{"compound": "ordered FrMg0.5Zn1.5F6", "space_group": "R-3m", "method": "DFT-r2SCAN", "magnetic moment [μ_B/atom]": 0.11}
{"compound": "ZnMnF4", "space_group": "Pnc2", "method": "r²SCAN+U", "magnetic moment [μ_B/atom]": 0.00}
{"compound": "ScFeIn5", "space_group": "P4/mmm", "method": "DFT-r2SCAN", "magnetic moment [μ_B/atom]": 0.00}
{"compound": "NiMnSe2", "space_group": "P4/mmm", "method": "r²SCAN+rVV10", "magnetic moment [μ_B/atom]": 0.00}
{"compound": "BiNiIn2O6", "space_group": "R3", "method": "r²SCAN+U", "magnetic moment [μ_B/atom]": 0.11}
{"compound": "K2CePaS4", "space_group": "P2/m", "method": "r²SCAN+rVV10", "magnetic moment [μ_B/atom]": 0.00}
{"compound": "MnIr4Al3", "space_group": "I4/mmm", "method": "DFT-r2SCAN", "magnetic moment [μ_B/atom]": 0.00}
{"compound": "BaSrMg", "space_group": "Pnma", "method": "DFT-r2SCAN", "magnetic moment [μ_B/atom]": 0.07}